## Nb3Ti5CN7 (Cm, #8), Ta at the Nb position (Ta_Nb) (site 2 of 2), on 1 of 6 sublattice sites
DFT-PBEsol results
substitution energy: 0.0 eV

## Ga5AlP6 (Pmm2), Si substituting for P (site 1 of 4), 1 in 12
DFT-PBEsol results
substitution energy: 2.1 eV

## Ti2Mo2SeTe7 (P3m1), P substituting for Te (site 2 of 7), 1 in 21
DFT-HSE06 results
remark: doubtful: it includes the strain energy of another functional's geometry
substitution energy: 0.7 eV

## hcp aluminium (P63/mmc, #194), substitutional Li impurity (Li_Al), on 1 of 36 sublattice sites
optB88-vdW results
remark: doubtful: it includes the strain energy of another functional's geometry
substitution energy: -0.5 eV